Relaxed structures from a DFT study of Zr at the Σ19 (331)[1-10] symmetric tilt grain boundary in fcc Cu

They can include metastable forms and reference structures, such as a clean host or a free molecule. Learned potentials proposed many of the starting structures, and made any amorphous part.

A slab (Cu223Zr), relaxed in r2SCAN with the first 40 atoms held:
224
Lattice="10.1135 0 0 5.0567 11.0209 0 0 0 35.09" pbc="T T F"
Cu 2.552 3.727 16.193
Cu 5.08 3.727 16.193
Cu 7.609 3.727 16.193
Cu 10.136 3.727 16.193
Cu 6.344 9.017 16.222
Cu 8.873 9.017 16.222
Cu 11.401 9.017 16.222
Cu 13.929 9.017 16.222
Cu 5.08 7.002 16.866
Cu 7.609 7.002 16.866
Cu 10.136 7.002 16.866
Cu 12.665 7.002 16.866
Cu 1.288 1.802 16.977
Cu 3.816 1.802 16.977
Cu 6.344 1.802 16.977
Cu 8.873 1.802 16.977
Cu 3.816 5.092 17.889
Cu 6.344 5.092 17.889
Cu 8.873 5.092 17.889
Cu 11.401 5.092 17.889
Cu 6.344 10.6 18.014
Cu 8.873 10.6 18.014
Cu 11.401 10.6 18.014
Cu 13.929 10.6 18.014
Cu 3.816 7.354 18.901
Cu 6.344 7.354 18.901
Cu 8.873 7.354 18.901
Cu 11.401 7.354 18.901
Cu 2.552 1.525 19.023
Cu 5.08 1.525 19.023
Cu 7.609 1.525 19.023
Cu 10.136 1.525 19.023
Cu 3.816 3.534 19.698
Cu 6.344 3.534 19.698
Cu 8.873 3.534 19.698
Cu 11.401 3.534 19.698
Cu 5.08 9.261 19.727
Cu 7.609 9.261 19.727
Cu 10.136 9.261 19.727
Cu 12.665 9.261 19.727
Cu 6.351 0.41 6.072
Cu 3.884 0.331 6.501
Cu 8.818 0.333 6.5
Cu 1.293 0.39 6.463
Cu 5.075 6.028 6.454
Cu 7.625 6.029 6.455
Cu 10.158 6.065 6.465
Cu 12.655 6.063 6.464
Cu 10.114 9.198 6.732
Cu 12.698 9.201 6.734
Cu 3.79 4.023 7.128
Cu 6.35 4.016 7.111
Cu 8.91 4.023 7.127
Cu 11.406 3.987 7.14
Cu 5.096 9.402 7.164
Cu 7.604 9.4 7.164
Cu 5.072 2.018 7.804
Cu 7.625 2.018 7.801
Cu 2.558 1.947 7.886
Cu 10.141 1.947 7.886
Cu 6.348 7.442 7.989
Cu 3.827 7.467 7.997
Cu 8.871 7.466 7.998
Cu 11.406 7.517 8.009
Zr 11.405 10.761 8.478
Cu 2.55 5.399 8.821
Cu 5.082 5.377 8.813
Cu 7.613 5.376 8.813
Cu 10.145 5.399 8.82
Cu 6.348 10.899 8.827
Cu 8.792 10.879 8.859
Cu 14.017 10.881 8.859
Cu 3.818 3.318 9.573
Cu 6.347 3.301 9.565
Cu 8.876 3.318 9.572
Cu 11.404 3.329 9.584
Cu 10.085 8.811 9.7
Cu 12.723 8.811 9.7
Cu 5.101 8.852 9.663
Cu 7.592 8.852 9.662
Cu 2.544 1.327 10.448
Cu 5.074 1.306 10.416
Cu 7.621 1.306 10.416
Cu 10.151 1.327 10.448
Cu 6.347 6.812 10.449
Cu 3.842 6.793 10.468
Cu 8.852 6.793 10.467
Cu 11.404 6.819 10.464
Cu 2.559 4.75 11.234
Cu 5.093 4.732 11.231
Cu 7.602 4.732 11.23
Cu 10.136 4.749 11.233
Cu 6.347 10.33 11.302
Cu 8.879 10.325 11.307
Cu 11.404 10.314 11.302
Cu 13.93 10.326 11.307
Cu 1.291 2.73 12.083
Cu 3.816 2.728 12.078
Cu 6.348 2.7 12.068
Cu 8.879 2.728 12.078
Cu 5.083 8.298 12.104
Cu 7.611 8.298 12.104
Cu 10.138 8.29 12.123
Cu 12.668 8.29 12.123
Cu 3.821 6.211 12.863
Cu 6.347 6.213 12.854
Cu 8.873 6.211 12.862
Cu 11.404 6.206 12.861
Cu 2.557 0.725 12.968
Cu 5.082 0.722 12.967
Cu 7.612 0.722 12.966
Cu 10.138 0.726 12.968
Cu 2.553 4.168 13.692
Cu 5.085 4.163 13.68
Cu 7.61 4.163 13.68
Cu 10.142 4.168 13.691
Cu 6.348 9.76 13.803
Cu 8.876 9.757 13.808
Cu 11.405 9.761 13.818
Cu 13.933 9.757 13.807
Cu 5.087 7.68 14.487
Cu 7.611 7.68 14.487
Cu 10.143 7.678 14.491
Cu 12.669 7.678 14.491
Cu 1.292 2.157 14.575
Cu 3.821 2.158 14.574
Cu 6.349 2.159 14.572
Cu 8.876 2.159 14.575
Cu 3.82 5.633 15.27
Cu 6.347 5.632 15.268
Cu 8.873 5.633 15.268
Cu 11.403 5.636 15.276
Cu 2.552 0.103 15.592
Cu 5.081 0.105 15.593
Cu 7.611 0.104 15.595
Cu 10.139 0.103 15.593
Cu 5.079 5.649 20.298
Cu 7.609 5.649 20.297
Cu 10.137 5.649 20.3
Cu 12.665 5.649 20.299
Cu 1.288 0.157 20.624
Cu 3.816 0.157 20.624
Cu 6.345 0.157 20.624
Cu 8.874 0.157 20.625
Cu 3.813 7.695 21.319
Cu 6.342 7.695 21.319
Cu 8.87 7.695 21.319
Cu 11.398 7.695 21.319
Cu 2.55 2.192 21.416
Cu 5.078 2.192 21.416
Cu 7.607 2.192 21.416
Cu 10.136 2.192 21.416
Cu 3.813 4.27 22.095
Cu 6.342 4.27 22.094
Cu 8.87 4.269 22.094
Cu 11.399 4.269 22.096
Cu 5.077 9.71 22.216
Cu 7.607 9.71 22.216
Cu 10.134 9.71 22.215
Cu 12.663 9.71 22.215
Cu 5.078 6.258 22.92
Cu 7.607 6.258 22.92
Cu 10.135 6.257 22.921
Cu 12.663 6.258 22.921
Cu 1.286 0.733 23.041
Cu 3.814 0.734 23.042
Cu 6.342 0.734 23.042
Cu 8.871 0.734 23.042
Cu 2.551 2.804 23.804
Cu 5.08 2.804 23.804
Cu 7.608 2.804 23.804
Cu 10.137 2.804 23.804
Cu 3.815 8.259 23.815
Cu 6.343 8.26 23.814
Cu 8.872 8.259 23.815
Cu 11.4 8.26 23.814
Cu 3.814 4.83 24.587
Cu 6.343 4.831 24.587
Cu 8.871 4.83 24.587
Cu 11.4 4.831 24.588
Cu 5.079 10.301 24.665
Cu 7.607 10.301 24.665
Cu 10.135 10.301 24.664
Cu 12.664 10.301 24.665
Cu 5.079 6.824 25.436
Cu 7.608 6.824 25.436
Cu 10.136 6.824 25.436
Cu 12.664 6.824 25.437
Cu 1.287 1.327 25.458
Cu 3.816 1.328 25.458
Cu 6.344 1.327 25.458
Cu 8.872 1.327 25.458
Cu 2.55 3.383 26.229
Cu 5.079 3.384 26.229
Cu 7.607 3.383 26.229
Cu 10.136 3.383 26.229
Cu 6.343 8.856 26.263
Cu 8.872 8.856 26.263
Cu 11.4 8.856 26.263
Cu 13.928 8.856 26.264
Cu 3.815 5.426 27.103
Cu 6.344 5.427 27.105
Cu 8.872 5.426 27.103
Cu 11.4 5.426 27.105
Cu 5.08 10.937 27.142
Cu 7.609 10.937 27.141
Cu 10.137 10.937 27.141
Cu 12.666 10.937 27.141
Cu 1.287 1.923 27.895
Cu 3.815 1.923 27.895
Cu 6.344 1.923 27.895
Cu 8.872 1.922 27.895
Cu 5.08 7.402 27.911
Cu 7.608 7.402 27.911
Cu 10.137 7.402 27.911
Cu 12.665 7.402 27.912
Cu 2.552 3.932 28.595
Cu 5.08 3.932 28.595
Cu 7.608 3.932 28.594
Cu 10.137 3.932 28.594
Cu 6.346 9.417 28.614
Cu 8.874 9.418 28.614
Cu 11.403 9.418 28.614
Cu 13.931 9.418 28.615

A slab (Cu223Zr), relaxed in r2SCAN with the first 40 atoms held:
224
Lattice="10.1135 0 0 5.0567 11.0209 0 0 0 35.09" pbc="T T F"
Cu 2.552 3.727 16.193
Cu 5.08 3.727 16.193
Cu 7.609 3.727 16.193
Cu 10.136 3.727 16.193
Cu 6.344 9.017 16.222
Cu 8.873 9.017 16.222
Cu 11.401 9.017 16.222
Cu 13.929 9.017 16.222
Cu 5.08 7.002 16.866
Cu 7.609 7.002 16.866
Cu 10.136 7.002 16.866
Cu 12.665 7.002 16.866
Cu 1.288 1.802 16.977
Cu 3.816 1.802 16.977
Cu 6.344 1.802 16.977
Cu 8.873 1.802 16.977
Cu 3.816 5.092 17.889
Cu 6.344 5.092 17.889
Cu 8.873 5.092 17.889
Cu 11.401 5.092 17.889
Cu 6.344 10.6 18.014
Cu 8.873 10.6 18.014
Cu 11.401 10.6 18.014
Cu 13.929 10.6 18.014
Cu 3.816 7.354 18.901
Cu 6.344 7.354 18.901
Cu 8.873 7.354 18.901
Cu 11.401 7.354 18.901
Cu 2.552 1.525 19.023
Cu 5.08 1.525 19.023
Cu 7.609 1.525 19.023
Cu 10.136 1.525 19.023
Cu 3.816 3.534 19.698
Cu 6.344 3.534 19.698
Cu 8.873 3.534 19.698
Cu 11.401 3.534 19.698
Cu 5.08 9.261 19.727
Cu 7.609 9.261 19.727
Cu 10.136 9.261 19.727
Cu 12.665 9.261 19.727
Cu 1.292 0.406 6.47
Cu 3.821 0.406 6.471
Cu 6.349 0.406 6.471
Cu 8.878 0.406 6.471
Cu 5.085 5.935 6.474
Cu 7.613 5.935 6.474
Cu 10.142 5.935 6.474
Cu 12.67 5.935 6.474
Cu 3.821 3.914 7.164
Cu 6.349 3.914 7.165
Cu 8.878 3.914 7.165
Cu 11.406 3.914 7.165
Cu 5.085 9.422 7.18
Cu 7.613 9.422 7.18
Cu 10.141 9.421 7.18
Cu 12.67 9.421 7.18
Cu 2.555 1.916 7.946
Cu 5.084 1.916 7.946
Cu 7.612 1.916 7.946
Cu 10.141 1.916 7.946
Cu 3.82 7.436 7.967
Cu 6.348 7.436 7.967
Cu 8.876 7.436 7.967
Cu 11.405 7.436 7.967
Cu 2.555 5.366 8.825
Cu 5.083 5.366 8.825
Cu 7.611 5.366 8.825
Cu 10.14 5.366 8.825
Cu 6.347 10.883 8.837
Cu 8.875 10.882 8.837
Cu 11.404 10.883 8.837
Cu 13.932 10.882 8.838
Cu 3.818 3.309 9.615
Cu 6.346 3.309 9.617
Cu 8.875 3.309 9.615
Cu 11.403 3.309 9.617
Cu 5.082 8.853 9.645
Cu 7.61 8.852 9.645
Cu 10.139 8.852 9.645
Cu 12.667 8.852 9.645
Cu 3.818 6.822 10.444
Cu 6.346 6.822 10.444
Cu 8.875 6.822 10.444
Cu 11.403 6.822 10.444
Cu 2.554 1.296 10.456
Cu 5.082 1.295 10.457
Cu 7.611 1.295 10.457
Cu 10.139 1.296 10.456
Cu 2.554 4.757 11.241
Cu 5.082 4.757 11.241
Cu 7.611 4.756 11.24
Cu 10.139 4.757 11.241
Cu 6.347 10.31 11.304
Cu 8.875 10.309 11.304
Cu 11.403 10.309 11.304
Cu 13.932 10.309 11.304
Cu 1.29 2.721 12.088
Cu 3.818 2.721 12.086
Cu 6.346 2.72 12.088
Cu 8.875 2.721 12.087
Cu 5.083 8.291 12.099
Cu 7.61 8.291 12.099
Cu 10.139 8.291 12.098
Cu 12.667 8.291 12.099
Cu 3.818 6.219 12.858
Cu 6.346 6.218 12.856
Cu 8.874 6.218 12.858
Cu 11.402 6.218 12.858
Cu 2.554 0.717 12.971
Cu 5.082 0.716 12.972
Cu 7.61 0.716 12.972
Cu 10.138 0.717 12.972
Cu 2.554 4.171 13.688
Cu 5.082 4.171 13.688
Cu 7.61 4.171 13.687
Cu 10.139 4.171 13.688
Cu 6.346 9.752 13.807
Cu 8.874 9.751 13.807
Cu 11.403 9.751 13.806
Cu 13.931 9.752 13.807
Cu 5.085 7.679 14.486
Cu 7.612 7.679 14.486
Cu 10.141 7.679 14.486
Cu 12.669 7.679 14.486
Cu 1.291 2.159 14.575
Cu 3.82 2.16 14.575
Cu 6.348 2.159 14.575
Cu 8.875 2.159 14.575
Cu 3.819 5.635 15.271
Cu 6.347 5.636 15.27
Cu 8.875 5.635 15.271
Cu 11.404 5.635 15.271
Cu 2.553 0.103 15.59
Cu 5.082 0.102 15.591
Cu 7.61 0.102 15.591
Cu 10.138 0.103 15.591
Cu 10.138 5.648 20.295
Cu 12.665 5.649 20.297
Cu 5.082 5.65 20.299
Cu 7.608 5.651 20.299
Cu 1.289 0.156 20.624
Cu 3.819 0.155 20.627
Cu 6.346 0.156 20.631
Cu 8.872 0.155 20.626
Cu 3.816 7.705 21.318
Cu 6.343 7.706 21.321
Cu 8.871 7.705 21.316
Cu 11.401 7.71 21.31
Cu 2.551 2.186 21.414
Cu 5.082 2.182 21.423
Cu 7.607 2.183 21.422
Cu 10.137 2.187 21.414
Cu 3.819 4.258 22.089
Cu 6.343 4.262 22.097
Cu 8.867 4.259 22.089
Cu 11.399 4.254 22.092
Cu 5.077 9.72 22.218
Cu 7.61 9.721 22.218
Cu 10.136 9.717 22.226
Cu 12.664 9.717 22.226
Cu 5.08 6.261 22.91
Cu 7.607 6.261 22.91
Cu 10.134 6.252 22.886
Cu 12.664 6.251 22.886
Cu 1.287 0.739 23.048
Cu 3.814 0.737 23.054
Cu 6.344 0.708 23.066
Cu 8.874 0.736 23.053
Cu 2.556 2.793 23.809
Cu 5.092 2.773 23.813
Cu 7.598 2.773 23.814
Cu 10.133 2.792 23.81
Cu 3.813 8.274 23.806
Cu 6.344 8.279 23.813
Cu 8.875 8.273 23.806
Cu 11.401 8.264 23.816
Cu 3.837 4.798 24.556
Cu 6.344 4.815 24.575
Cu 8.849 4.798 24.556
Cu 11.4 4.822 24.562
Cu 5.09 10.327 24.675
Cu 7.596 10.327 24.675
Cu 10.129 10.303 24.716
Cu 12.671 10.303 24.717
Cu 5.096 6.817 25.408
Cu 7.591 6.816 25.408
Cu 10.089 6.78 25.36
Cu 12.712 6.779 25.361
Cu 1.287 1.343 25.486
Cu 3.814 1.332 25.498
Cu 6.344 1.317 25.506
Cu 8.873 1.332 25.498
Cu 2.545 3.416 26.229
Cu 5.076 3.394 26.236
Cu 7.61 3.393 26.236
Cu 10.141 3.415 26.23
Cu 8.788 8.837 26.238
Cu 14.012 8.836 26.238
Cu 6.343 8.86 26.272
Zr 11.399 8.716 26.646
Cu 6.343 5.433 27.075
Cu 3.817 5.464 27.069
Cu 8.871 5.463 27.068
Cu 11.401 5.517 27.061
Cu 5.077 10.958 27.194
Cu 7.612 10.958 27.195
Cu 5.07 0.007 27.273
Cu 7.617 0.007 27.276
Cu 1.287 1.99 27.913
Cu 3.785 2.027 27.925
Cu 6.344 2.021 27.941
Cu 8.903 2.027 27.924
Cu 5.089 7.376 27.931
Cu 7.6 7.376 27.93
Cu 10.108 7.159 28.396
Cu 12.695 7.162 28.392
Cu 5.068 4.027 28.606
Cu 7.62 4.028 28.605
Cu 2.535 4.062 28.599
Cu 10.154 4.063 28.598
Cu 8.946 9.332 28.581
Cu 13.861 9.335 28.582
Cu 6.345 9.396 28.617
Cu 11.404 9.422 29.037

A slab (Cu223Zr), relaxed in r2SCAN with the first 40 atoms held:
224
Lattice="10.1135 0 0 5.0567 11.0209 0 0 0 35.09" pbc="T T F"
Cu 2.552 3.727 16.193
Cu 5.08 3.727 16.193
Cu 7.609 3.727 16.193
Cu 10.136 3.727 16.193
Cu 6.344 9.017 16.222
Cu 8.873 9.017 16.222
Cu 11.401 9.017 16.222
Cu 13.929 9.017 16.222
Cu 5.08 7.002 16.866
Cu 7.609 7.002 16.866
Cu 10.136 7.002 16.866
Cu 12.665 7.002 16.866
Cu 1.288 1.802 16.977
Cu 3.816 1.802 16.977
Cu 6.344 1.802 16.977
Cu 8.873 1.802 16.977
Cu 3.816 5.092 17.889
Cu 6.344 5.092 17.889
Cu 8.873 5.092 17.889
Cu 11.401 5.092 17.889
Cu 6.344 10.6 18.014
Cu 8.873 10.6 18.014
Cu 11.401 10.6 18.014
Cu 13.929 10.6 18.014
Cu 3.816 7.354 18.901
Cu 6.344 7.354 18.901
Cu 8.873 7.354 18.901
Cu 11.401 7.354 18.901
Cu 2.552 1.525 19.023
Cu 5.08 1.525 19.023
Cu 7.609 1.525 19.023
Cu 10.136 1.525 19.023
Cu 3.816 3.534 19.698
Cu 6.344 3.534 19.698
Cu 8.873 3.534 19.698
Cu 11.401 3.534 19.698
Cu 5.08 9.261 19.727
Cu 7.609 9.261 19.727
Cu 10.136 9.261 19.727
Cu 12.665 9.261 19.727
Cu 1.292 0.406 6.47
Cu 3.821 0.406 6.47
Cu 6.349 0.406 6.47
Cu 8.877 0.406 6.471
Cu 5.085 5.935 6.474
Cu 7.613 5.935 6.475
Cu 10.142 5.936 6.474
Cu 12.67 5.935 6.475
Cu 3.821 3.915 7.165
Cu 6.349 3.915 7.165
Cu 8.878 3.914 7.165
Cu 11.406 3.914 7.165
Cu 5.084 9.422 7.18
Cu 7.613 9.421 7.18
Cu 10.141 9.422 7.181
Cu 12.669 9.421 7.18
Cu 2.555 1.916 7.945
Cu 5.084 1.916 7.945
Cu 7.612 1.916 7.945
Cu 10.14 1.916 7.945
Cu 3.82 7.436 7.968
Cu 6.347 7.436 7.968
Cu 8.876 7.436 7.968
Cu 11.404 7.436 7.968
Cu 2.554 5.366 8.826
Cu 5.083 5.366 8.825
Cu 7.611 5.366 8.825
Cu 10.14 5.366 8.825
Cu 6.347 10.882 8.837
Cu 8.875 10.882 8.837
Cu 11.403 10.882 8.837
Cu 13.932 10.882 8.837
Cu 3.818 3.309 9.616
Cu 6.346 3.309 9.616
Cu 8.875 3.309 9.615
Cu 11.403 3.309 9.615
Cu 5.082 8.853 9.646
Cu 7.61 8.853 9.645
Cu 10.139 8.853 9.646
Cu 12.667 8.853 9.645
Cu 3.818 6.823 10.444
Cu 6.346 6.823 10.444
Cu 8.875 6.823 10.445
Cu 11.403 6.823 10.445
Cu 2.554 1.295 10.456
Cu 5.082 1.295 10.456
Cu 7.61 1.295 10.456
Cu 10.139 1.295 10.457
Cu 2.554 4.756 11.241
Cu 5.082 4.758 11.241
Cu 7.61 4.756 11.241
Cu 10.139 4.757 11.241
Cu 6.347 10.31 11.305
Cu 8.875 10.309 11.304
Cu 11.404 10.309 11.304
Cu 13.931 10.31 11.305
Cu 1.289 2.721 12.087
Cu 3.818 2.721 12.087
Cu 6.346 2.721 12.087
Cu 8.874 2.721 12.086
Cu 5.082 8.292 12.1
Cu 7.61 8.292 12.098
Cu 10.139 8.292 12.1
Cu 12.667 8.292 12.099
Cu 3.817 6.219 12.858
Cu 6.346 6.219 12.858
Cu 8.874 6.218 12.858
Cu 11.402 6.218 12.858
Cu 2.554 0.717 12.972
Cu 5.082 0.716 12.97
Cu 7.609 0.717 12.972
Cu 10.138 0.716 12.972
Cu 2.554 4.171 13.688
Cu 5.082 4.171 13.688
Cu 7.611 4.171 13.688
Cu 10.139 4.171 13.687
Cu 6.346 9.752 13.808
Cu 8.874 9.752 13.807
Cu 11.403 9.752 13.807
Cu 13.931 9.752 13.807
Cu 5.084 7.679 14.487
Cu 7.612 7.679 14.486
Cu 10.14 7.679 14.487
Cu 12.668 7.679 14.486
Cu 1.291 2.16 14.575
Cu 3.821 2.16 14.575
Cu 6.347 2.16 14.575
Cu 8.876 2.159 14.575
Cu 3.818 5.635 15.271
Cu 6.347 5.635 15.271
Cu 8.875 5.635 15.271
Cu 11.403 5.635 15.272
Cu 2.554 0.103 15.591
Cu 5.082 0.103 15.588
Cu 7.609 0.103 15.591
Cu 10.138 0.103 15.593
Cu 5.08 5.647 20.299
Cu 7.609 5.649 20.297
Cu 10.138 5.648 20.3
Cu 12.665 5.649 20.296
Cu 1.289 0.156 20.623
Cu 3.819 0.158 20.626
Cu 6.344 0.158 20.625
Cu 8.874 0.155 20.622
Cu 3.817 7.694 21.316
Cu 6.342 7.693 21.316
Cu 8.874 7.688 21.324
Cu 11.399 7.688 21.324
Cu 2.553 2.196 21.417
Cu 5.08 2.2 21.42
Cu 7.608 2.196 21.416
Cu 10.138 2.198 21.406
Cu 3.813 4.279 22.097
Cu 6.347 4.279 22.097
Cu 8.87 4.276 22.097
Cu 11.402 4.276 22.097
Cu 5.079 9.697 22.216
Cu 7.612 9.701 22.212
Cu 10.137 9.704 22.221
Cu 12.662 9.702 22.212
Cu 10.137 6.242 22.935
Cu 5.079 6.267 22.924
Cu 7.604 6.268 22.926
Cu 12.669 6.268 22.925
Cu 1.287 0.73 23.024
Cu 3.816 0.74 23.038
Cu 6.344 0.739 23.037
Cu 8.871 0.731 23.023
Cu 2.545 2.821 23.803
Cu 5.081 2.827 23.805
Cu 7.616 2.82 23.803
Cu 10.137 2.809 23.802
Cu 8.883 8.236 23.826
Cu 11.392 8.236 23.827
Cu 3.813 8.253 23.825
Cu 6.349 8.253 23.824
Cu 8.861 4.848 24.616
Cu 11.412 4.848 24.616
Cu 3.826 4.865 24.594
Cu 6.333 4.865 24.593
Cu 5.08 10.301 24.648
Cu 7.63 10.276 24.642
Cu 12.644 10.275 24.643
Cu 10.137 10.294 24.662
Cu 1.343 1.292 25.422
Cu 3.835 1.332 25.442
Cu 6.326 1.332 25.442
Cu 8.819 1.292 25.421
Cu 5.081 6.845 25.471
Cu 7.608 6.834 25.482
Cu 10.137 6.814 25.49
Cu 12.667 6.834 25.482
Cu 2.639 3.395 26.211
Cu 5.08 3.409 26.238
Cu 7.521 3.394 26.211
Cu 6.342 8.888 26.27
Cu 8.873 8.866 26.279
Cu 11.401 8.866 26.279
Cu 13.933 8.887 26.27
Zr 10.136 3.296 26.561
Cu 10.138 10.944 27.121
Cu 5.082 11 27.098
Cu 7.621 10.96 27.111
Cu 12.656 10.96 27.111
Cu 3.817 5.465 27.17
Cu 6.345 5.464 27.171
Cu 8.856 5.54 27.254
Cu 11.418 5.54 27.255
Cu 3.828 1.905 27.907
Cu 6.335 1.904 27.906
Cu 5.081 7.479 27.942
Cu 7.576 7.516 27.959
Cu 10.138 7.508 27.976
Cu 12.699 7.517 27.958
Cu 1.315 1.722 28.289
Cu 8.849 1.72 28.294
Cu 2.497 3.865 28.57
Cu 5.082 3.916 28.603
Cu 7.668 3.862 28.57
Cu 6.333 9.546 28.631
Cu 8.866 9.513 28.639
Cu 11.412 9.513 28.639
Cu 13.946 9.546 28.63
Cu 10.14 3.938 28.977

A slab (Cu223Zr), relaxed in r2SCAN with the first 40 atoms held:
224
Lattice="10.1135 0 0 5.0567 11.0209 0 0 0 35.09" pbc="T T F"
Cu 2.552 3.727 16.193
Cu 5.08 3.727 16.193
Cu 7.609 3.727 16.193
Cu 10.136 3.727 16.193
Cu 6.344 9.017 16.222
Cu 8.873 9.017 16.222
Cu 11.401 9.017 16.222
Cu 13.929 9.017 16.222
Cu 5.08 7.002 16.866
Cu 7.609 7.002 16.866
Cu 10.136 7.002 16.866
Cu 12.665 7.002 16.866
Cu 1.288 1.802 16.977
Cu 3.816 1.802 16.977
Cu 6.344 1.802 16.977
Cu 8.873 1.802 16.977
Cu 3.816 5.092 17.889
Cu 6.344 5.092 17.889
Cu 8.873 5.092 17.889
Cu 11.401 5.092 17.889
Cu 6.344 10.6 18.014
Cu 8.873 10.6 18.014
Cu 11.401 10.6 18.014
Cu 13.929 10.6 18.014
Cu 3.816 7.354 18.901
Cu 6.344 7.354 18.901
Cu 8.873 7.354 18.901
Cu 11.401 7.354 18.901
Cu 2.552 1.525 19.023
Cu 5.08 1.525 19.023
Cu 7.609 1.525 19.023
Cu 10.136 1.525 19.023
Cu 3.816 3.534 19.698
Cu 6.344 3.534 19.698
Cu 8.873 3.534 19.698
Cu 11.401 3.534 19.698
Cu 5.08 9.261 19.727
Cu 7.609 9.261 19.727
Cu 10.136 9.261 19.727
Cu 12.665 9.261 19.727
Zr 10.14 6.137 6.149
Cu 1.295 0.399 6.459
Cu 3.827 0.373 6.467
Cu 6.34 0.373 6.467
Cu 8.871 0.399 6.459
Cu 5.083 5.927 6.456
Cu 7.527 5.918 6.509
Cu 12.752 5.92 6.509
Cu 8.872 3.92 7.126
Cu 11.409 3.921 7.126
Cu 10.14 9.355 7.129
Cu 3.826 3.883 7.151
Cu 6.341 3.882 7.15
Cu 5.083 9.429 7.177
Cu 7.607 9.403 7.168
Cu 12.672 9.403 7.167
Cu 2.561 1.897 7.937
Cu 5.082 1.888 7.947
Cu 7.605 1.897 7.938
Cu 10.139 1.925 7.92
Cu 3.837 7.444 7.985
Cu 6.327 7.444 7.985
Cu 8.843 7.445 8.01
Cu 11.435 7.445 8.011
Cu 2.548 5.354 8.85
Cu 5.082 5.357 8.812
Cu 10.138 5.381 8.77
Cu 6.348 10.886 8.827
Cu 8.879 10.86 8.832
Cu 11.398 10.86 8.832
Cu 13.929 10.885 8.827
Cu 7.615 5.354 8.851
Cu 3.816 3.303 9.605
Cu 6.346 3.301 9.605
Cu 8.875 3.308 9.602
Cu 11.401 3.308 9.601
Cu 5.081 8.868 9.655
Cu 7.594 8.87 9.669
Cu 10.138 8.855 9.662
Cu 12.682 8.871 9.669
Cu 2.553 1.295 10.449
Cu 7.611 1.294 10.448
Cu 10.138 1.296 10.441
Cu 3.82 6.822 10.446
Cu 6.343 6.822 10.446
Cu 5.082 1.287 10.453
Cu 8.874 6.821 10.455
Cu 11.403 6.821 10.455
Cu 2.555 4.748 11.247
Cu 7.609 4.75 11.246
Cu 5.082 4.755 11.232
Cu 10.139 4.753 11.231
Cu 6.34 10.322 11.315
Cu 8.873 10.313 11.308
Cu 11.405 10.312 11.308
Cu 13.937 10.322 11.315
Cu 1.288 2.72 12.08
Cu 3.821 2.717 12.081
Cu 6.344 2.718 12.081
Cu 8.875 2.72 12.08
Cu 5.082 8.295 12.102
Cu 7.609 8.292 12.104
Cu 10.138 8.296 12.105
Cu 12.667 8.291 12.104
Cu 3.819 6.217 12.857
Cu 6.345 6.218 12.857
Cu 8.876 6.214 12.856
Cu 11.401 6.213 12.856
Cu 2.555 0.72 12.97
Cu 5.082 0.715 12.976
Cu 7.609 0.719 12.971
Cu 10.139 0.725 12.978
Cu 2.554 4.167 13.687
Cu 5.083 4.17 13.684
Cu 7.611 4.167 13.688
Cu 10.14 4.167 13.69
Cu 6.348 9.754 13.808
Cu 8.874 9.753 13.811
Cu 11.404 9.754 13.811
Cu 13.931 9.754 13.808
Cu 5.084 7.68 14.487
Cu 7.612 7.677 14.488
Cu 10.141 7.678 14.487
Cu 12.669 7.678 14.487
Cu 1.294 2.16 14.575
Cu 3.821 2.16 14.574
Cu 6.347 2.16 14.574
Cu 8.874 2.161 14.575
Cu 3.818 5.634 15.27
Cu 6.346 5.634 15.27
Cu 8.874 5.635 15.269
Cu 11.404 5.636 15.27
Cu 2.553 0.103 15.593
Cu 5.081 0.103 15.595
Cu 7.61 0.104 15.593
Cu 10.138 0.103 15.589
Cu 5.08 5.65 20.3
Cu 7.608 5.649 20.299
Cu 10.137 5.649 20.298
Cu 12.666 5.649 20.298
Cu 1.288 0.157 20.624
Cu 3.817 0.157 20.624
Cu 6.345 0.157 20.624
Cu 8.873 0.157 20.624
Cu 3.814 7.695 21.32
Cu 6.342 7.695 21.319
Cu 8.87 7.695 21.319
Cu 11.399 7.695 21.319
Cu 2.55 2.192 21.416
Cu 5.079 2.192 21.416
Cu 7.607 2.192 21.415
Cu 10.136 2.192 21.416
Cu 3.814 4.27 22.095
Cu 6.342 4.27 22.095
Cu 8.871 4.269 22.094
Cu 11.398 4.27 22.094
Cu 5.078 9.71 22.215
Cu 7.606 9.71 22.216
Cu 10.135 9.71 22.215
Cu 12.663 9.71 22.216
Cu 5.078 6.258 22.921
Cu 7.606 6.257 22.921
Cu 10.135 6.258 22.92
Cu 12.663 6.258 22.921
Cu 1.286 0.733 23.041
Cu 3.815 0.733 23.041
Cu 6.343 0.733 23.042
Cu 8.871 0.733 23.042
Cu 2.551 2.803 23.803
Cu 5.08 2.804 23.804
Cu 7.608 2.804 23.803
Cu 10.136 2.804 23.804
Cu 3.815 8.26 23.815
Cu 6.343 8.26 23.815
Cu 8.872 8.259 23.815
Cu 11.4 8.26 23.815
Cu 3.814 4.83 24.587
Cu 6.343 4.83 24.587
Cu 8.871 4.83 24.587
Cu 11.4 4.83 24.587
Cu 5.079 10.301 24.665
Cu 7.607 10.301 24.665
Cu 10.136 10.301 24.664
Cu 12.664 10.301 24.665
Cu 5.079 6.823 25.437
Cu 7.608 6.823 25.436
Cu 10.136 6.823 25.436
Cu 12.665 6.823 25.436
Cu 1.287 1.327 25.458
Cu 3.816 1.327 25.458
Cu 6.344 1.327 25.458
Cu 8.872 1.327 25.458
Cu 2.55 3.383 26.228
Cu 5.079 3.383 26.229
Cu 7.607 3.383 26.228
Cu 10.136 3.383 26.228
Cu 6.343 8.856 26.264
Cu 8.872 8.855 26.263
Cu 11.4 8.855 26.263
Cu 13.929 8.856 26.264
Cu 3.815 5.426 27.105
Cu 6.343 5.426 27.104
Cu 8.872 5.426 27.104
Cu 11.4 5.426 27.104
Cu 5.08 10.936 27.141
Cu 7.609 10.936 27.141
Cu 10.137 10.936 27.141
Cu 12.665 10.936 27.142
Cu 1.287 1.922 27.895
Cu 3.816 1.922 27.895
Cu 6.344 1.922 27.895
Cu 8.872 1.922 27.895
Cu 5.08 7.402 27.912
Cu 7.608 7.402 27.911
Cu 10.136 7.401 27.911
Cu 12.665 7.402 27.912
Cu 2.551 3.932 28.595
Cu 5.08 3.932 28.595
Cu 7.608 3.932 28.595
Cu 10.137 3.932 28.594
Cu 6.346 9.417 28.614
Cu 8.874 9.417 28.614
Cu 11.402 9.417 28.614
Cu 13.931 9.417 28.614
